DFT results

At the HSE06 ΔSCF on r²SCAN+rVV10 geometries level, a C atom (in a molecule with no bond to the surface; bonded to 2 H and 2 C; C-C 1.49 to 1.52 Å) of intact adsorbed butanal on α-cristobalite SiO2(101) with 4.9 single silanols per nm² (coverage 0.61 per nm²) (remark: not checked against measurements; at best metastable, as a reacted form is lower) shows a core-level C 1s binding-energy shift (relative to C bonded to 2 H and 2 C in gaseous butanal, 1.50 and 1.52 Å from its heavy neighbours) of 0.10 eV.